We ran DD-RSH-CAM on carbon on the sulfur site in stibnite (diantimony trisulfide) (4c Wyckoff site, 3 Sb neighbors, mean distance 2.72 Å) and found that its minimum C–S interatomic distance in charge state +6 is 1.63 Å, its magnitude of the C displacement from its lattice site for defect charge +6 is 2.69 Å, its minimum C–S interatomic distance in charge state +2 is 1.78 Å, its magnitude of the C displacement from its lattice site for defect charge +2 is 2.90 Å, its minimum C–S interatomic distance in charge state 0 is 1.80 Å and its magnitude of the C displacement from its lattice site for defect charge 0 is 1.24 Å.